Simulation summary

* a shorted capacitor of wurtzite ZnO (0001) between Re(0001) electrodes, 8 cation planes thick, hcp Re strained to fit the film, single domain: PBEsol on r2SCAN+rVV10 geometries (remark: the same calculation in HSE06 missed its lab check; an interface reacted; a band edge is near the Fermi level in r2SCAN+rVV10, so carriers may spill into the film) electron injection barrier at the electrode from which the polarization points away -0.96 eV, electron Schottky barrier height with polarization pointing toward the interface -0.25 eV, E$_F$ − E$_V$ at the interface that the polarisation points away from 1.66 eV, φ$_{Bp}$ at the interface where P points from the film into the electrode 0.96 eV
* tetragonal iridium oxide (IrO$_2$) (P4$_2$/mnm, no. 136), interstitial C (C$_{\mathrm{i}}$), another low site, C takes a site of O and pushes that atom out, C next to 1 O, host O displaced off the lattice sites, 0.46 Å from the nearest ideal O site: PBEsol on rescaled r2SCAN geometries (remark: not checked against measurements) site energy relative to the r2SCAN minimum, C surrounded by 1 O with displaced host O, ZPE-uncorrected 0.33 eV
* non-crystalline In–Ga–Zn oxide with [In]:[Ga]:[Zn] = 1:2:1, Ga atom (bonded to 4 O; 3.23 Å from the defect) at an O vacancy (charge +2; the missing O was bonded to 1 In and 2 Ga; nearest metals Ga at 2.0 Å, In at 2.4 Å, Ga at 3.0 Å, Ga at 3.1 Å and Ga at 3.2 Å): DFT (r2SCAN) (remark: not checked against measurements; a learned potential made the glass; without the cell's charged background, about 0.2 eV higher per unit of positive charge; with the core hole its sign may differ) initial-state ΔBE(Ga 1s) vs. the Ga mean in the defect-free film 0.51 eV, initial-state contribution to the Ga 1s binding energy shift, referenced to the same atom with no defect present -0.11 eV
* Ir(C$_2$H$_4$)$_2$(acac) adsorbed on Ir(111) precovered with 7.4 O per nm², 1.61 nm² cell, acac: acetylacetonate: RPBE//rev-vdW-DF2 (remark: the same calculation in rev-vdW-DF2 missed its lab check on clean surfaces; it may split as it lands) E$_{ads}$ − E$_{ads}$(clean surface), positive if weaker 1.33 eV
* initially bare Si(100), with buckled dimers (p(2×2)), then modified (added Br: 3.4 per nm²), recoil ejection of SiBr from the surface, kick along the outward normal to the group SiBr as a whole, which has 3 Si-Si bonds to the surface and whose Si lies 2.08 Å below the highest atom, 1.18 nm² cell at 0 K: RPBE on r2SCAN geometries (remark: the same calculation in r2SCAN missed its lab check on differences between elements' cohesive energies) neutral SiBr removal energy at frozen geometry 5.23 eV
* CoSi (P213), randomly placed interstitial O atoms, 3.1 per 100 lattice sites, begun with parallel moments: r2SCAN on PBEsol geometries (remark: this functional tends to overestimate metals' moments) average local moment magnitude 0.07 μ_B, largest absolute magnetic moment on any atom 0.96 μ_B
* hexagonal GaN, F–P complex (F$_{\mathrm{i}}$–P$_{\mathrm{N}}$), net spin 0 μB at charge +3 and 1 μB at charge +2, in a metastable form at charge +2: HISS + one-dimensional multiphonon theory with HSE06 coupling (remark: it has rearranged away from the named sites; one charge is never the lowest (negative U); from an extrapolated curve; near or past the s-wave limit, so it only shows fast capture; such values missed their lab check badly, and real capture can be far faster) electron capture cross-section σ$_n$ at room temperature via direct multiphonon emission, defect charge q = +3 before capture 6.2e-12 cm²
* Ru_Co at the Σ9 (221)[1$\bar{1}$0] STGB in fluorite-structured CoSi$_2$, substituting on the most compressed Co site, one solute atom per 1.27 nm²: DFT (r2SCAN) (remark: not checked against measurements) ΔE$_{seg}$ from a substitutional site in bulk CoSi$_2$ (negative = attractive) -0.37 eV
* tetragonal BaTiO3 (P4mm), Sc on Ba's site: DFT (r2SCAN) (remark: the perfect host is probably unstable at 0 K) minimum Sc–O interatomic distance in charge state +1 2.08 Å, magnitude of the Sc displacement from its lattice site for defect charge +1 0.85 Å
* 4H-SiC (P6$_3$mc, no. 186), Ti–Cl complex (Ti$_{\mathrm{Si}}$–Cl$_{\mathrm{C}}$), 4H polytype, charge 0, spin 1/2, on the quasi-cubic site of C and the quasi-cubic site of Si, about Cs symmetry, nucleus: Ti with 4 C at 1.96 to 2.39 Å, 1 Cl at 2.41 Å and 1 Si at 2.64 Å, part of the defect and with the most spin: DD-PBE0 on HSE06 geometries (remark: not checked against measurements; the ground state is unsure) ⁴⁷Ti QCC 52.7 MHz
* bare Ru(0001), band of the antisymmetric Mo-Cl stretch of Cl bonded to Mo and Ru (one mode per cell) at the reacting site after the step MoCl3* → MoCl2* + Cl* (earlier: MoCl5 dissociates at its bond to Cl, then the fragment gives Cl to the face), 1.0 nm² cell: r2SCAN+rVV10 (remark: other bonds also changed, which the equation doesn't show; the product may have lower forms) mean bond length ⟨r⟩ of the stretching bonds 2.350 Å, Cartesian interatomic force constant along the bond 8.5 eV/Å²
* non-crystalline In–Ga–Zn oxide with [In]:[Ga]:[Zn] = 1:3:2, Ga atom (bonded to 4 O; 3.41 Å from the defect) at an O vacancy (charge +2; the missing O was bonded to 1 In, 2 Ga and 1 Zn; nearest metals In at 2.1 Å, Zn at 2.3 Å, Ga at 2.4 Å, Ga at 2.4 Å and In at 2.8 Å): LAK on r2SCAN geometries (remark: such values missed their lab check; a learned potential made the glass) nuclear quadrupole coupling constant C_Q of ⁷¹Ga -14.5 MHz
* the aqueous cleavage of the Si-O bond of Si(OH)3-OSi(OH)3 (a cluster model of SiO2) by HF, 6 further explicit waters, etchant at 1 mol/L, associative path: ωB97M-V/C-PCM//B3LYP-D4 (remark: this method missed its lab check; the change with temperature is unreliable) common logarithm of the transition-state theory (TST) rate per bond per second in 1 molar etchant at 80 °C 2.6
* α-cristobalite SiO2(101) with 4.9 single silanols per nm², reaction O-H* + SiH3(NsBu2) → O-SiH2(NsBu2)* + H2 (first ligand exchange; NsBu2 = di-sec-butylamido), 1.63 nm² cell: transition-state theory on r2SCAN+rVV10 (remark: this method missed its lab check on barriers) log_10 k(100 °C) for barrier crossing by the adsorbed reactant (k in s⁻¹) -6.9, log_10 k(200 °C) for barrier crossing by the adsorbed reactant (k in s⁻¹) -2.9, log_10 k(300 °C) for barrier crossing by the adsorbed reactant (k in s⁻¹) -0.3, log_10 k(400 °C) for barrier crossing by the adsorbed reactant (k in s⁻¹) 1.5
* the gas-phase abstraction Pt(CH3)2(cod) + NH2 → Pt(CH2)(CH3)(cod) + NH3, cod: 1,5-cyclooctadiene: ωB97X-D3(BJ) length of the first reactant's carbon–hydrogen bond undergoing reaction 1.10 Å, C–H Mayer bond order in the first reactant (reacting bond) 0.96, Pt partial charge in the first reactant (Hirshfeld scheme) 0.36 e, Hirshfeld charge of the reaction-site C atom in the first reactant -0.27 e
* amorphous In-Ga-O with In:Ga = 1:5, Ga atom (bonded to 4 O at 1.82 to 1.90 Å) (the 2nd highest in coupling of 3 such), defect-free, quenched sample 8: DFT (r2SCAN) (remark: such values missed their lab check; a learned potential made the glass) nuclear quadrupole coupling constant C_Q of ⁷¹Ga 19.9 MHz, quadrupolar asymmetry parameter η$_Q$ 0.39
* the reaction Ta(N(CH3)2)5(NH3)* → Ta(N(CH3)2)4(NH3)* + N(CH3)2* on N-terminated ε-TaN(10-11): r2SCAN+rVV10//rev-vdW-DF2 (remark: this method puts whole depositions too far uphill) reaction energy relative to isolated adsorbed species, without coadsorbate interactions -3.17 eV
* interstitial Ag atom in a-SiOₓ (x = 1.5), charge 0, mean over cells' lowest sites: DFT (r2SCAN) (remark: not checked against measurements; the glass is a bond-switching model; charge or spin leaves the guest in some cells) E$_{sol}$ (ref. bulk Ag) 2.19 eV, solution energy with a gas-phase Ag atom as reference -0.68 eV
* interstitial O near the interface of HfO2 on Si(001), 0.9 Å into the amorphous HfO2 from interface 2, the lower (001) face of Si against HfO2, bonded to 1 Hf + 1 Si at charge 0, bonded to 1 Hf + 1 Si at charge -2: DFT (r2SCAN) (remark: one site in one model; its rebonding leaves an atom further out short of a bond; the defect moves or rebonds away from this site; the same calculation in HSE06 missed its lab check) defect effective U parameter centered on charge state -1 -3.00 eV
* cubic Y$_2$O$_3$ (Ia$\bar{3}$, no. 206), interstitial B (B$_{\mathrm{i}}$): hybrid DFT (HSE06) (remark: a lower state may be missing; a charge may not be stable; the carriers may be the host's own; the host's gap may be too narrow; this method missed its lab check) (2-/3-) defect level above the top of the valence band 5.51 eV, (2-/3-) defect level below the bottom of the conduction band 0.14 eV
* gas-phase dissociation B(CH2Ph)Cl2 → BCl2 + CH2Ph: CCSD(T)//ωB97X-D3(BJ) (remark: not checked against measurements) ΔE$_{diss}$(0 K) 3.98 eV
* V_As defect in the vicinity of the interface between HfO$_2$ and the In-terminated (001) surface of InAs, 8.1 Å into the InAs from interface 1, the upper cation-terminated (001) face of InAs against HfO2, at a site bonded to 4 In: hybrid DFT (HSE06) (remark: one site in one model; one charge is only metastable; includes a wider rearrangement of the stack; not converged with the cell's size; this method missed its lab check) Fermi level above the amorphous HfO$_2$ VBM at which charge states -2 and -3 have equal formation energy 3.56 eV, E$_C$ − E$_t$ (-2/-3, a-HfO$_2$) 2.00 eV
* ZrSiO4 (I41/amd), vacancy of O next to interstitial H, charge 0, spin 1/2, about Cs symmetry, nucleus: Zr with 7 O at 2.14 to 2.29 Å, with the most spin: DD-PBE0 on HSE06 geometries (remark: not checked against measurements; this charge is never the stable one) quadrupolar coupling constant of ⁹¹Zr 12.9 MHz
* AlSb (F-43m), Li on Al's site, with the pure elements as reservoirs: hybrid DFT (HSE06) (remark: not checked against measurements) ΔH$_f$ (E$_F$ = E$_{VBM}$ + E$_g$/2) 0.53 eV, ground-state defect charge for E$_F$ − E$_V$ = E$_g$/2 -2 e, defect formation energy of the -1 charge state for E$_F$ at the valence band edge 1.70 eV, defect formation energy of the -2 charge state for E$_F$ at the valence band edge 2.29 eV